RhPb2 (I4/mmm) by DFT-PBE → density 11.74 g/cm³, energy above competing phases 67 meV/atom, cohesive energy 3.86 eV/atom, states at Fermi level 0.83 per eV per atom
CaY2Te3 (Immm) by DFT-PBEsol → density 5.78 g/cm³, states at Fermi level 0.44 per eV per atom
Na2ZnGeS4 (I-4) by DFT-r2SCAN → density 2.85 g/cm³, energy above competing phases 11 meV/atom, cohesive energy 3.40 eV/atom
Fe2BeSi (I4/mmm) by DFT-r2SCAN → density 6.24 g/cm³, cohesive energy 4.62 eV/atom, states at Fermi level 0.546 per eV per atom
ThCoSb (P63mc) by DFT-r2SCAN → density 10.11 g/cm³, energy above competing phases 111 meV/atom, cohesive energy 5.03 eV/atom, states at Fermi level 0.41 per eV per atom
Li4Ru (I4/mmm) by DFT-r2SCAN → density 3.04 g/cm³, energy above competing phases 535 meV/atom, cohesive energy 1.98 eV/atom, states at Fermi level 0.37 per eV per atom
CuAl2SbTe2 (I-4m2) by DFT-r2SCAN → density 4.87 g/cm³, energy above competing phases 25 meV/atom, cohesive energy 3.39 eV/atom
KAgI2 (C2/c) by r2SCAN+rVV10 → density 4.39 g/cm³, energy above competing phases 33 meV/atom, cohesive energy 2.70 eV/atom